First-principles data

According to transition-state theory on optB88-vdW//r²SCAN+rVV10, bis(ethylcyclopentadienyl)ruthenium adsorbed on a full inhibitor layer of aniline (bound by aniline + OH* → C6H6N* + H2O; 2.7 per nm²), less one molecule per cell, on amorphous MoO3 with 4.1 OH per nm² (a model of molybdenum's native oxide) (1.46 nm² cell, gas at 10 Pa) (remark: not checked against measurements; one patch of a glass that a learned potential made; with estimated vibrations) has a log10 of the equilibrium fractional coverage by the intact molecule at 250 °C, ignoring reactions of -3.1.

According to transition-state theory on optB88-vdW//r²SCAN+rVV10, the reaction O-[C3H9Si]* + Al(iBu)3 → O-Al(iBu)2* + [C3H9Si]iBu (Al(iBu)3 = triisobutylaluminium) at a full inhibitor layer of (dimethylamino)trimethylsilane (bound by SiMe3(NMe2) + H* → SiC3H9* + C2H7N; 2.8 per nm²), less one molecule per cell, on a-SiO2 with a surface OH coverage of 4.1 per nm² (1.45 nm² cell, gas at 10 Pa) (remark: not checked against measurements; includes a rearrangement of the surface; one patch of a glass that a learned potential made; the slab has a lower form; with estimated vibrations) has a log10 of the net turnover frequency in s⁻¹ at 150 °C, neglecting competing reactions of -17.2, a log10 of the net turnover frequency in s⁻¹ at 250 °C, neglecting competing reactions of -14.6 and a log10 of the net turnover frequency in s⁻¹ at 350 °C, neglecting competing reactions of -12.9.

According to transition-state theory on rev-vdW-DF2//r²SCAN+rVV10, the reaction O-H* + InMe3 → O-InMe2* + CH4 (InMe3 = trimethylindium) at a full inhibitor layer of (dimethylamino)trimethylsilane (bound by SiMe3(NMe2) + H* → SiC3H9* + C2H7N; 2.5 per nm²) on a-HfO2 with a surface OH coverage of 6.7 per nm² (1.19 nm² cell, gas at 10 Pa) (remark: not checked against measurements; one patch of a glass that a learned potential made; with estimated vibrations) has a k_B T² d ln k/dT for the reaction from the adsorbed state at 250 °C of 0.46 eV, a log10 of the rate constant from the adsorbed state in s⁻¹ at 250 °C of 8.8, a base-10 logarithm of the reverse rate coefficient in s⁻¹ at 250 °C of 1.4 and a log10 of the reaction probability per surface collision at 250 °C of -9.2.

At the transition-state theory on optB88-vdW//r²SCAN+rVV10 level, MoO2Cl2 adsorbed on a full inhibitor layer of (dimethylamino)trimethylsilane (bound by SiMe3(NMe2) → SiC3H9* + C2H6N*; 1.1 per nm²) on Ru(0001)-(2×2)-O (0.25 ML, hcp sites) (1.76 nm² cell) (remark: not checked against measurements; the inhibitors move aside, over an unknown barrier; with estimated vibrations) shows an Arrhenius desorption activation energy of the intact molecule at 400 °C of 1.22 eV, a log10(k_des/s⁻¹) for molecular desorption at 250 °C of 5.4, a log10(k_des/s⁻¹) for molecular desorption at 400 °C of 8.0 and a log10(k_des/s⁻¹) for molecular desorption at 550 °C of 9.7.

According to transition-state theory on optB88-vdW//r²SCAN+rVV10, the reaction HfCl4 → HfCl3* + Cl* at a full inhibitor layer of octylphosphonic acid (bound by OctPO3H2 → PC8H18O3* + ½ H2; 5.4 per nm²), less one molecule per cell, on clean W(110) (1.48 nm² cell, gas at 10 Pa) (remark: not checked against measurements; a structure isn't fully relaxed; an upper limit; from a constrained structure, not a true saddle; the reference layer relaxed to a lower form; the top may be a constrained point on the way into the layer; the true top may be higher; with estimated vibrations) has a k_B T² d ln k/dT for the reaction from the adsorbed state at 250 °C of 2.04 eV, a log10 of the rate constant from the adsorbed state in s⁻¹ at 250 °C of -8.1 and a log10 of the reaction probability per surface collision at 250 °C of -20.8.

According to transition-state theory on r²SCAN+rVV10, the reaction Cu(dmap)2 → Cu(dmap)* + dmap* (Cu(dmap)2 = bis(1-dimethylamino-2-propoxo)copper) on bare TiN(100) (1.78 nm² cell, gas at 10 Pa) (remark: this method missed its lab check on sticking probabilities; a higher saddle may lie on the way; a lower path may exist; a structure isn't fully relaxed) has a base-10 logarithm of the reverse rate coefficient in s⁻¹ at 250 °C of 7.9.

At the transition-state theory on r²SCAN+rVV10 level, AlCl3 adsorbed on a full inhibitor layer of aniline (bound by aniline → C6H6N* + ½ H2; 2.6 per nm²) on bare Mo(110) (1.54 nm² cell) (remark: not checked against measurements; with estimated vibrations) shows an Arrhenius desorption activation energy of the intact molecule at 250 °C of 1.78 eV, a log10 of the pre-exponential factor for molecular desorption in s⁻¹ at 250 °C of 16.9, a log10(k_des/s⁻¹) for molecular desorption at 150 °C of -4.4, a log10(k_des/s⁻¹) for molecular desorption at 250 °C of -0.3 and a log10(k_des/s⁻¹) for molecular desorption at 350 °C of 2.5.

According to transition-state theory on rev-vdW-DF2//r²SCAN+rVV10, the reaction Hf(NMe2)4 → Hf(NMe2)3* + NMe2* (Hf(NMe2)4 = tetrakis(dimethylamido)hafnium) at a full inhibitor layer of aniline (bound by aniline → C6H6N* + ½ H2; 3.7 per nm²), less one molecule per cell, on clean Cu(110) (1.08 nm² cell, gas at 10 Pa) (remark: not checked against measurements; the product can fall back, so it assumes a further step that takes 1 s; with estimated vibrations) has a log10 of the net turnover frequency in s⁻¹ at 150 °C, neglecting competing reactions of -11.5, a log10 of the net turnover frequency in s⁻¹ at 250 °C, neglecting competing reactions of -12.8 and a log10 of the net turnover frequency in s⁻¹ at 350 °C, neglecting competing reactions of -13.7.

At the transition-state theory on rev-vdW-DF2//r²SCAN+rVV10 level, MoCl5 adsorbed on a full inhibitor layer of butylphosphonic acid (bound by BuPO3H2 → PC4H10O3* + ½ H2; 4.8 per nm²) on clean Pt(111) (1.67 nm² cell, gas at 10 Pa) (remark: not checked against measurements; with estimated vibrations) shows a log10 of the equilibrium fractional coverage by the intact molecule at 400 °C, ignoring reactions of -8.7.

At the HSE06-D3(BJ)//r²SCAN+rVV10 level, the reaction O-H* + Ru(EtCp)2 → O-Ru(EtCp)* + EtCpH (Ru(EtCp)2 = bis(ethylcyclopentadienyl)ruthenium) at a full inhibitor layer of 3-hexyne (bound by hexyne + H* → C6H11*; 2.8 per nm²) on OH-covered wurtzite CoO(0001) (5.7 bridging OH/nm²) as a model for the native oxide on Co (1.40 nm² cell) (remark: not checked against measurements; from a constrained structure, not a true saddle) shows a ΔE‡ relative to the separated reactants of 7.31 eV, an energy barrier with respect to the adsorbed state of 7.96 eV and a change in transition-state energy due to the inhibitor (inhibited − uninhibited, most favorable site on each) of 6.14 eV.

According to r²SCAN+rVV10, tetrakis(dimethylamido)hafnium adsorbed on a full inhibitor layer of (dimethylamino)trimethylsilane (bound by SiMe3(NMe2) → SiC5H14N* + H*; 2.7 per nm²) on bare CoSi2(111), ending in a Si-Co-Si trilayer (1.10 nm² cell) (remark: not checked against measurements) has a molecular adsorption energy (negative if bound) of -0.75 eV.

According to r²SCAN+rVV10, the reaction [C4H9O3P]H* + MoO2Cl2 → [C4H9O3P]MoOCl2(OH)* at a full inhibitor layer of butylphosphonic acid (bound by BuPO3H2 → PC4H10O3* + ½ H2; 5.4 per nm²), less one molecule per cell, on bare Co(0001) (1.47 nm² cell) has a shorter active H-O distance in the transition state of 1.18 angstrom, a longer reacting H-O distance at the transition state of 1.23 angstrom and a Mo–O distance between the reacting atoms in the transition state of 3.05 angstrom.

At the transition-state theory on rev-vdW-DF2//r²SCAN+rVV10 level, HfCl4 adsorbed on a full inhibitor layer of butanethiol (bound by BuSH → C4H9S* + ½ H2; 7.0 per nm²), less one molecule per cell, on bare Rh(111) (0.99 nm² cell, gas at 10 Pa) (remark: not checked against measurements; its electronic state is in doubt; r2SCAN+rVV10's magnetism here may be an artefact; the reference layer relaxed to a lower form; with estimated vibrations) shows a log10 of the equilibrium fractional coverage by the intact molecule at 250 °C, ignoring reactions of -10.2.

According to transition-state theory on r²SCAN+rVV10, the reaction MoO2Cl2 → MoO2Cl* + Cl* at a full inhibitor layer of bis(dimethylamino)dimethylsilane (bound by SiMe2(NMe2)2 → SiC4H12N* + C2H6N*; 1.3 per nm²) on bare TiSi2(001) in the C54 phase (1.57 nm² cell, gas at 10 Pa) (remark: not checked against measurements; an upper limit; the slab has a lower form; with estimated vibrations) has a log10 of the net turnover frequency in s⁻¹ at 250 °C, neglecting competing reactions of 4.2, a log10 of the net turnover frequency in s⁻¹ at 400 °C, neglecting competing reactions of 4.2 and a log10 of the net turnover frequency in s⁻¹ at 550 °C, neglecting competing reactions of 4.1.

At the r²SCAN+rVV10 level, the reaction MoCl5 → MoCl4* + Cl* at a full inhibitor layer of pyridine (bound by pyridine → C5H4N* + ½ H2; 5.2 per nm²), less one molecule per cell, on bare cubic TaN(100), distorted (1.54 nm² cell) (remark: not checked against measurements; the ideal slab's distortion is peculiar to this cell; the top may be a constrained point on the way into the layer) shows a ΔE‡ relative to the separated reactants of -2.31 eV and a change in transition-state energy due to the inhibitor (inhibited − uninhibited, most favorable site on each) of 5.08 eV.

At the transition-state theory on ωB97M-V//r²SCAN+rVV10 level, the reaction Hf(OiPr)4 → HfC12H28O4(H)* (in which the surface's Si-H bond parts, with what it took from the surface in brackets; Hf(OiPr)4 = tetraisopropoxohafnium) on Si(100)-(2×1), with one H on each dimer atom (2.36 nm² cell, gas at 10 Pa) (remark: r2SCAN+rVV10 missed its lab check on sticking probabilities; with estimated vibrations) shows a log10 of the rate constant from the adsorbed state in s⁻¹ at 250 °C of 2.3.

According to transition-state theory on rev-vdW-DF2//r²SCAN+rVV10, the reaction WF6 → WF5* + F* at a full inhibitor layer of (dimethylamino)trimethylsilane (bound by SiMe3(NMe2) + H* → SiC3H9* + C2H7N; 2.7 per nm²) on a-Al2O3 with a surface OH coverage of 7.2 per nm² (1.11 nm² cell, gas at 10 Pa) (remark: not checked against measurements; one patch of a glass that a learned potential made; the product can fall back, so it assumes a further step that takes 1 s; the slab has a lower form; with estimated vibrations) has a log10 of the net turnover frequency in s⁻¹ at 250 °C, neglecting competing reactions of -23.4, a log10 of the net turnover frequency in s⁻¹ at 400 °C, neglecting competing reactions of -21.1 and a log10 of the net turnover frequency in s⁻¹ at 550 °C, neglecting competing reactions of -19.6.